Simulation summary

formula	space group	case	theory	result
monoclinic O₁₂TaTi₅	C2/m	-	r2SCAN+U	average volume per atom 10.7 Å^3/atom
tetragonal EuIn	P4/mmm	Eu-151 Moessbauer spectrometry	r2SCAN meta-GGA	Eu Mössbauer isomer shift with respect to EuF₃ -8.3 mm/s; Eu quadrupole coupling constant 1.59 mm/s; V_zz at the Eu nucleus 1.27 ×10²¹ V/m²; EFG asymmetry parameter η at the Eu site 0.00
hexagonal HoInZn	P6₃/mmc	-	r2SCAN meta-GGA	wavelength at the reflectance minimum 510 nm; reflectivity at the bottom of the spectral dip 41 %
CaY2Pd4Ga2	C2/m	-	r2SCAN meta-GGA	V_zz at the Ga nucleus 9.82 ×10²¹ V/m²; EFG asymmetry parameter η at the Ga site 0.17; Ga quadrupolar coupling magnitude 40.6 MHz; max. NQR freq. (Ga) 20.4 MHz